CaHOBr [P63mc]
functional: LDA
electron effective mass m*: 0.34 m_0

ordered Ba0.25Ca0.75Te [Cmmm]
functional: PBEsol
remark: doubtful
electron effective mass m*: 0.35 m_0

Sc2GaF9 [P-3m1], -1.2% uniaxial strain along [0001]
functional: PBEsol
remark: doubtful: two programs disagree under PBEsol
electron effective mass m*: 4.05 m_0

Y4Cu4Se3STe4 [Pm]
functional: SG4
remark: doubtful
electron effective mass m*: 0.66 m_0

Ca2CdO3 [P-3m1], on the lattice of Ca2MgO3
functional: PBEsol+D3(BJ)
electron effective mass m*: 0.41 m_0

Hf4O4TeS3 [Pmm2]
functional: rev-vdW-DF2
electron effective mass m*: 0.36 m_0

WOBr4 [I4], -1.5% biaxial strain in the (001) plane
functional: r2SCAN+rVV10
electron effective mass m*: 0.94 m_0

C2H6N10O2 [P-1]
functional: r2SCAN
remark: doubtful
electron effective mass m*: 3.05 m_0

ordered Mo0.75W0.25Te2 [Imm2], +1.5% biaxial strain in the (010) plane
functional: rev-vdW-DF2
remark: doubtful
electron effective mass m*: 0.53 m_0

WMoAs2Br2 [P3m1], +1% biaxial strain in the (0001) plane
functional: r2SCAN+rVV10
electron effective mass m*: 0.54 m_0

In2AlBP4 [Amm2]
functional: PBEsol
remark: doubtful: the gap is so narrow that the bands may be inverted
electron effective mass m*: 0.11 m_0

SnZnSe2 [I-42d]
functional: r2SCAN
remark: doubtful: it relaxed to a cell whose proportions differ from the given one's by over 8%
electron effective mass m*: 0.39 m_0

Li2CuPS4 [I-42m]
functional: r2SCAN
electron effective mass m*: 0.52 m_0

Y6WS12 [R-3], -2.4% biaxial strain in the (0001) plane
functional: GLLB-SC
electron effective mass m*: 0.84 m_0

La2GeBr2 [P-3m1]
functional: rev-vdW-DF2
electron effective mass m*: 0.31 m_0

Be4HgTe5 [I-4m2]
functional: WC
electron effective mass m*: 0.62 m_0